Simulation summary

Q: What does ωB97X-V give for the saddle point on the gas-phase silylation path Mo(N(CH₃)₂)4 + Si₂H₆ → Mo(N(CH₃)₂)3(SiH₃) + SiH₃N(CH₃)₂ (along the triplet reaction coordinate)?
A: The forming Si–N bond length is 1.93 angstrom and the Mayer bond order of the forming Si-N bond is 0.63.

Q: What does B3LYP-D4/C-PCM give for the third transition structure along the Si–N scission pathway for the aqueous reaction of HF with silicon nitride modeled as a SiF₃-N(SiH₃)₂ cluster (6 further explicit waters, etchant at 1 mol/L, associative path; at this point: 2 H transfers)?
A: The Si–N distance to the leaving group is 1.840 angstrom and the modulus of the imaginary frequency ωi is 462 cm-1.

Task: estimate the B3LYP-D4/C-PCM result for the third transition state in the aqueous cleavage of the Si-N bond of Si(NH2)F2-N(SiH3)2 (a cluster model of silicon nitride) by OH⁻ with N(CH3)4⁺ (3 further explicit waters, etchant at 1 mol/L, its parts already together, associative path; at this point: H transfer).
Answer: Si–N distance to the leaving group 2.007 angstrom and modulus of the imaginary frequency ωi 750 cm-1

Q: What does B3LYP-D4/C-PCM give for the second transition state in the aqueous cleavage of the Si-N bond of Si(OSi(OH)3)(OH)2-NHSiH3 (a cluster model of nitride with silica on it) by two HF (3 further explicit waters, etchant at 1 mol/L, its parts already together, associative path; at this point: Si-N breaks)?
A: The Si–N distance to the leaving group is 2.371 angstrom and the modulus of the imaginary frequency ωi is 169 cm-1.

Q: What does B3LYP-D4/C-PCM give for the intermediate in the aqueous cleavage of the Si-N bond of Si(OSi(OH)3)(OH)2-NHSiH3 (a cluster model of nitride with silica on it) by H2PO4⁻ (3 further explicit waters, etchant at 1 mol/L, associative path; at this point: adduct)?
A: The Si–N distance to the leaving group is 2.004 angstrom.

Q: What does B3LYP-D4/C-PCM give for the first transition state in aqueous cleavage of the Si-N bond of Si(CH₂SiH₃)(OH)₂-NHSiH₃ (cluster model of SiCN) by OH⁻ with N(CH₃)₄⁺ (3 further explicit waters, etchant at 1 mol/L, its parts already together, associative path; at this point: Si-O forms)?
A: The Si–N distance to the leaving group is 1.725 angstrom, the modulus of the imaginary frequency ωi is 133 cm-1, the forming Si–O bond distance is 2.457 angstrom and the forming bond–leaving group bond angle is 80 deg.

Task: estimate the B3LYP-D4/C-PCM result for the third transition structure along the Si–N scission pathway for the aqueous reaction of H₃PO₄ with silicon nitride modeled as a SiF₃-N(SiH₃)₂ cluster (6 further explicit waters, etchant at 1 mol/L, associative path; at this point: Si-N breaks).
Answer: Si–N distance to the leaving group 2.435 angstrom and modulus of the imaginary frequency ωi 198 cm-1

Task: estimate the B3LYP-D4/C-PCM result for the third transition state in the aqueous cleavage of the Si-N bond of SiF3-NHSiH3 (a cluster model of silicon nitride) by HF2⁻ with NH4⁺ (3 further explicit waters, etchant at 1 mol/L, its parts already together, associative path; at this point: Si-O forms).
Answer: Si–N distance to the leaving group 1.908 angstrom, modulus of the imaginary frequency ωi 78 cm-1, forming Si–O bond distance 3.210 angstrom and forming bond–leaving group bond angle 83 deg

Task: estimate the ωB97X-D3(BJ) result for the transition state of the gas-phase silylation Sc(Me-amd)Cp2 + Si2H6 → Sc(SiH3)Cp2 + SiH3N(C(CH3)(NCH3))(CH3) (singlet path; Me-amd: N,N'-dimethylacetamidinate).
Answer: forming Si–N bond length 1.79 angstrom and Mayer bond order of the forming Si-N bond 0.91

Q: What does B3LYP-D4/C-PCM give for the second intermediate in the aqueous cleavage of the Si-N bond of Si(OH)3-NHSi(OH)3 (a cluster model of silicon nitride) by OH⁻ with N(CH3)4⁺ (3 further explicit waters, etchant at 1 mol/L, its parts already together, associative path; at this point: adduct)?
A: The Si–N distance to the leaving group is 2.064 angstrom.

Q: What does B3LYP-D4/C-PCM give for the second transition state in the aqueous cleavage of the Si-N bond of Si(NH2)2(OH)-NHSiH3 (a cluster model of silicon nitride) by H3PO4 (6 further explicit waters, etchant at 1 mol/L, associative path; at this point: 2 H transfers)?
A: The Si–N distance to the leaving group is 1.749 angstrom and the modulus of the imaginary frequency ωi is 577 cm-1.

Task: estimate the B3LYP-D4/C-PCM result for the fourth transition state in the aqueous cleavage of the Si-N bond of Si(NH2)3-NH2 (a cluster model of silicon nitride) by acid hydrolysis with H3O⁺ (6 further explicit waters, etchant at 1 mol/L, associative path; at this point: Si-N breaks).
Answer: Si–N distance to the leaving group 3.068 angstrom and modulus of the imaginary frequency ωi 59 cm-1